Calculated properties

Formula, Space group, Case, Method, Remark, Result
Sc₄Rh₂Ga, R3̄m, "aluminum at the gallium position, 1/4 substitution", HISS, -, electronic DOS in a window of about ±0.4 eV centered on the Fermi energy 0.380 states/eV per atom
discandium carbide, P3̄m1, "calcium at the scandium position, 1/18 substitution", TM, -, electronic DOS in a window of about ±0.4 eV centered on the Fermi energy 0.760 states/eV per atom
AgCu9, Pmmm, "neutral Cu vacancy (site 3 of 5), 40-atom cell", r2SCAN, -, electronic DOS in a window of about ±0.4 eV centered on the Fermi energy 0.284 states/eV per atom
Ru₈PbB₉, R3m, two solute atoms far from each other, WC, -, electronic DOS in a window of about ±0.4 eV centered on the Fermi energy 0.319 states/eV per atom
RuAsO₄, I4₁md, "sulfur at the oxygen position (next to 2 As and 1 Ru), 1/16 substitution", HISS, -, electronic DOS in a window of about ±0.4 eV centered on the Fermi energy 0.169 states/eV per atom
Pt₅NiGeSi₂, Cm, -, PBEsol, -, electronic DOS in a window of about ±0.4 eV centered on the Fermi energy 0.295 states/eV per atom
Sc₂FePt, Fm3̄m, "neutral missing iron atom, 32-atom simulation cell", r2SCAN, -, electronic DOS in a window of about ±0.4 eV centered on the Fermi energy 0.859 states/eV per atom; spin polarisation of the electronic states near the Fermi level -44.66 %; maximum local spin moment 1.632 Bohr magnetons
ScZrRuGa, P4mm, "neutral interstitial oxygen atom, 32-atom simulation cell", r2SCAN+rVV10, -, electronic DOS in a window of about ±0.4 eV centered on the Fermi energy 0.354 states/eV per atom
TaW₂MoN₄, P6̄m2, -, rMS-RPBEl, -, electronic DOS in a window of about ±0.4 eV centered on the Fermi energy 0.306 states/eV per atom
LaAuGa2, R-3m, -, optB86b-vdW, -, electronic DOS in a window of about ±0.4 eV centered on the Fermi energy 0.481 states/eV per atom
tungsten, Pm3̄n, -, r2SCAN, -, electronic DOS in a window of about ±0.4 eV centered on the Fermi energy 0.381 states/eV per atom
rock-salt neptunium monotelluride, -, -, r2SCAN, -, electronic DOS in a window of about ±0.4 eV centered on the Fermi energy 1.673 states/eV per atom; spin polarisation of the electronic states near the Fermi level 73.97 %; maximum local spin moment 4.110 Bohr magnetons
YSc2InN, P2/m, "W substituting for Sc, 1 in 12", optB88-vdW, -, electronic DOS in a window of about ±0.4 eV centered on the Fermi energy 0.514 states/eV per atom
VNi, P4/nmm, "silver at the nickel position, 1/16 substitution", r2SCAN+rVV10, -, electronic DOS in a window of about ±0.4 eV centered on the Fermi energy 0.898 states/eV per atom
NbMoSi, P31m, "gallium at the silicon position (9-fold site), 1/9 substitution", PBEsol, -, electronic DOS in a window of about ±0.4 eV centered on the Fermi energy 0.470 states/eV per atom
Sc10Ge3Te3, P31m, -, WC, -, electronic DOS in a window of about ±0.4 eV centered on the Fermi energy 0.821 states/eV per atom
Ti₂W₄CN₅, P3m1, "chlorine at the carbon position, 1/4 substitution", PBEsol, -, electronic DOS in a window of about ±0.4 eV centered on the Fermi energy 0.367 states/eV per atom
Hf₅Cu₃, P4/mmm, "neutral hafnium-on-copper antisite (13-fold site), 32-atom simulation cell", PBEsol, -, electronic DOS in a window of about ±0.4 eV centered on the Fermi energy 0.798 states/eV per atom
Ba2PdAg3Bi4, P-4m2, "Mg substituting for Ag (4-fold site), 8.33% Mg", PBEsol, doubtful, electronic DOS in a window of about ±0.4 eV centered on the Fermi energy 0.408 states/eV per atom
Nb3W2Mo, P4mm, "neutral Mo-on-Nb antisite (next to 4 Mo and 4 W), 24-atom cell", HSE06, -, electronic DOS in a window of about ±0.4 eV centered on the Fermi energy 0.543 states/eV per atom
Y6NiSiGe, P-6, -, HSE06, -, electronic DOS in a window of about ±0.4 eV centered on the Fermi energy 0.928 states/eV per atom; largest normal-mode wavenumber at the simulation cell's Brillouin-zone center 234.2 cm^-1
KNa₂CrO₄, I4̄2m, "rubidium at the potassium position, 1/4 substitution", PBEsol, -, electronic DOS in a window of about ±0.4 eV centered on the Fermi energy 0.334 states/eV per atom; spin polarisation of the electronic states near the Fermi level 98.53 %; net μ_spin per cell 4 Bohr magnetons; maximum local spin moment 0.784 Bohr magnetons
ThCo9Si2, I41/amd, "neutral Si vacancy, 24-atom cell", PBEsol, -, electronic DOS in a window of about ±0.4 eV centered on the Fermi energy 1.259 states/eV per atom; spin polarisation of the electronic states near the Fermi level -48.74 %; net μ_spin per cell 19.58 Bohr magnetons; maximum local spin moment 1.336 Bohr magnetons
ScFe2SnO6, R3, "Sb substituting for Sn, 1 in 4", HSE06, -, electronic DOS in a window of about ±0.4 eV centered on the Fermi energy 0.025 states/eV per atom; spin polarisation of the electronic states near the Fermi level 11.67 %; maximum local spin moment 4.113 Bohr magnetons
La₂Cu₄AlSn₃, C222, "zinc at the tin position (4-fold site), 1/9 substitution", r2SCAN, -, electronic DOS in a window of about ±0.4 eV centered on the Fermi energy 0.393 states/eV per atom
Mo₂ReS₅Te, Cm, -, rev-vdW-DF2, -, electronic DOS in a window of about ±0.4 eV centered on the Fermi energy 0.343 states/eV per atom
Ag₁₆Al₁₅Sn, R3m, -, r2SCAN, doubtful, electronic DOS in a window of about ±0.4 eV centered on the Fermi energy 0.262 states/eV per atom
alpha-SnO, P4/nmm, "Tl substituting for Sn, 5% Tl", LDA, -, electronic DOS in a window of about ±0.4 eV centered on the Fermi energy 0.088 states/eV per atom
Zr₂AgS₄, I4₁/amd, "neutral missing sulfur atom, 28-atom simulation cell", revTPSS, -, electronic DOS in a window of about ±0.4 eV centered on the Fermi energy 0.423 states/eV per atom
Zr₃TiSe₂Te₆, P2/m, -, LDA, -, electronic DOS in a window of about ±0.4 eV centered on the Fermi energy 0.380 states/eV per atom
YNi₃Si₂, P6₃/mmc, -, r2SCAN-L, -, electronic DOS in a window of about ±0.4 eV centered on the Fermi energy 0.580 states/eV per atom
NbCo2, Fd-3m, "Fe substituting for Nb, 1 in 8", HSE06, "doubtful: the cells may be in different spin or electronic states, so their differences needn't come from the stated change", electronic DOS in a window of about ±0.4 eV centered on the Fermi energy 0.472 states/eV per atom; net μ_spin per cell 35.37 Bohr magnetons